Compound	Method	Remark	Em of the substitutional Ti–Al vacancy pair along [1-10] [eV]	Em of the substitutional Ti–Al vacancy pair along [11-1] [eV]	Activation energy for migration of the Ti interstitial or interstitialcy along [1-10] [eV]	Activation energy for migration of the Ti interstitial or interstitialcy along [11-1] [eV]
Ti GB diffusion in fcc Al (along the Σ3(112)[1-10] STGB)	r2SCAN	this method missed its lab check	1.19	1.52	1.07	1.30